Compound; Symmetry; Case; Functional; Remark; Result
Cu3AgIn5; I-4m2; -; DFT (PBEsol); -; density of states within about 0.2 eV of the Fermi energy 0.305 states/eV per atom
FeRh4; No. 166; at 8 GPa; r2SCAN meta-GGA; -; "density of states within about 0.2 eV of the Fermi energy 1.174 states/eV per atom; spin polarisation near the Fermi level -12.98 %; largest atomic spin magnetic moment 3.059 μB"
A15 IrV3; No. 223; (110)-plane biaxial strain: +2.4%; r2SCAN meta-GGA; doubtful; density of states within about 0.2 eV of the Fermi energy 0.624 states/eV per atom
Hg2PbTe3; No. 164; at 2 GPa; r2SCAN meta-GGA; -; density of states within about 0.2 eV of the Fermi energy 0.277 states/eV per atom